Computed values

According to r2SCAN with spin-orbit coupling, orthorhombic Mg₂SnSiN₄ (space group Pmn2₁) (donors: 10, acceptors: 10, bias: 0.3) has a calculated excess of its least direct gap over that gap of 0.00 eV and a density-of-states mass of the n side's electrons of 0.30 mₑ. At the HSE06 with spin-orbit coupling level, rhombohedral RbZn₄P₃ (space group R-3m) (donors: 5, acceptors: 5, bias: 0.3) shows a calculated excess of its least direct gap over that gap of 0.10 eV and a density-of-states mass of the n side's electrons of 1.69 mₑ. At the HSE06 with spin-orbit coupling level, InGeSe3 (space group P-31m) (plane: (1 0 0), donors: 10, acceptors: 10, bias: 0.3, permittivity: 4.25) shows a calculated excess of its least direct gap over that gap of 0.20 eV and a density-of-states mass of the n side's electrons of 0.19 mₑ.